First-principles data

ZrNbGe2 in Immm; PBEsol; volume 18 Å³/atom
Bi3SbSe6 in R3m; PBE0; computed smallest direct gap 0.836 eV
CuFeMn2O6 in R3; HSE06; net moment 0.1 μB/atom
AgCu5Sn2 in Pm; PBEsol; density of states within about 0.2 eV of the Fermi level 0.265 states/eV per atom
ordered Mg0.5Hg0.5I2 in P-4m2; r²SCAN+rVV10; energy of formation -1.0 eV/atom
CSi2O6 in C222; MACE-MPA-0 (machine-learned potential) (remark: without LO-TO splitting); top optical phonon 1206 cm-1
Ag2Cu3InSn2 in Pm; PET-OMAD-S (machine-learned potential); volume 17 Å³/atom
La3NiGe6 in Cmcm; PBE; largest spin moment on one atom 0.000 μB
Cr6RuIrN2 in P4/mmm; LDA; density of states within about 0.2 eV of the Fermi level 1.274 states/eV per atom
LuNi5 in P6/mmm, (11-20) plane strained biaxially by +2.4%; revPBE; net moment 0.2 μB/atom
GeHf2N4 in P21/m; PBEsol; volume 14 Å³/atom
Ge5Si11 in Pm, -1% biaxial strain in the (001) plane; PBE0@PBE; computed smallest direct gap 1.635 eV
Ge2N2O in Cmc2_1, -1.5% uniaxial strain parallel to [001]; PBEsol; mean electron mass 0.32 m_e
Bi2S3, 2D sheet, in the Bi2Se3 lattice; PBE; ionization energy 6.5 eV
Na2VF6 in P-3m1; PET-OMat-S (machine-learned potential); volume 13 Å³/atom
W2TiVO8 in Pmmm, -1.5% biaxial strain in the (001) plane; PBE (remark: doubtful); longest distance from Ti to its first shell of neighbours 2.004 Å; strain normal to the (001) plane 0.568 %